First-principles data

PET-MAD-S 1.6 (machine-learned potential) run on SrCuGe (space group P63/mmc), -0.8% biaxial strain in the (11-20) plane finished: lowest optical phonon frequency at Γ (imaginary shown as negative) = 73.17 cm^-1
PBEsol run on RbY2CsS4 (space group P-6m2) finished: lowest optical phonon frequency at Γ (imaginary shown as negative) = 46.62 cm^-1, ⟨ε∞⟩ = 5.139, mean long-wavelength refractive index = 2.267, linear birefringence (e-ray index minus o-ray index) = -0.182
SevenNet-0 (machine-learned potential) run on Zn5Pb (space group R32), on the lattice of Ni5Pb finished: lowest optical phonon frequency at Γ (imaginary shown as negative) = -65.16 cm^-1
HSE06 run on Y3Zn2CdIn6 (space group C2/m) finished: lowest optical phonon frequency at Γ (imaginary shown as negative) = 45.33 cm^-1
SevenNet-l3i5 (machine-learned potential) run on RbLiZnTe2 (space group P3m1) finished: lowest optical phonon frequency at Γ (imaginary shown as negative) = 44.34 cm^-1
HSE06 run on ordered CaHgSi0.5Ge0.5 (space group P-6m2) finished: lowest optical phonon frequency at Γ (imaginary shown as negative) = -60.99 cm^-1
r2SCAN run on GaAl2Sb3 (space group Pmn21) finished: lowest optical phonon frequency at Γ (imaginary shown as negative) = 47.32 cm^-1, lattice thermal conductivity (κxx + κyy + κzz)/3 at 300 K = 38.36 W m-1 K-1, average lattice thermal conductivity of the isotopically pure crystal at 300 K = 39.16 W m-1 K-1
PBEsol run on V3Cu (space group Pm-3n) finished: lowest optical phonon frequency at Γ (imaginary shown as negative) = 146.5 cm^-1
PBEsol run on MgIn2Te4 (magnesium indium telluride) (space group I4/m) finished: lowest optical phonon frequency at Γ (imaginary shown as negative) = 39.84 cm^-1
SevenNet-l3i5 (machine-learned potential) run on Mn2AlGe (space group I4mm), under uniaxial strain of +1% in the [110] direction finished: lowest optical phonon frequency at Γ (imaginary shown as negative) = 75.10 cm^-1
PET-OMat-S (machine-learned potential) run on ordered In0.8Al0.2As0.8Sb0.2 (space group R3m) finished: lowest optical phonon frequency at Γ (imaginary shown as negative) = 30.94 cm^-1
PBEsol run on Zr6CoIn2 (space group P-62m) finished: lowest optical phonon frequency at Γ (imaginary shown as negative) = 66.43 cm^-1